rVV10 run on ZrVSnSe6 (Cm), atomically thin sheet, layer count 2 finished: cleavage energy = 0.4 J/m2
HSE06+D3 run on PoHgSe2 (C2/m), atomically thin sheet, layer count 3 finished: cleavage energy = 0.4 J/m2
PET-OMat-S+D3(BJ) (machine-learned potential) run on Sn2SSe3 (Cm), atomically thin sheet, 1-layer slab finished: cleavage energy = 0.3 J/m2
r2SCAN+D3(BJ) run on bismuth selenobromide (P6_3mc), atomically thin sheet, layer count 3 finished: cleavage energy = 0.3 J/m2
HSE06+D3 run on SnPtS2Se2 (Cm), sheet, 2 layers finished: cleavage energy = 0.3 J/m2
r2SCAN+D3(BJ) run on NbTi2Sn2S10 (C2/m), atomically thin sheet, layer count 2 finished: cleavage energy = 0.4 J/m2
r2SCAN+D3(BJ) run on arsenic trioxide (P2_1), atomically thin sheet, layer count 2 finished: cleavage energy = 0.3 J/m2
r2SCAN+D3(BJ) run on AsP3 (Cm), sheet, 3 layers finished: cleavage energy = 0.3 J/m2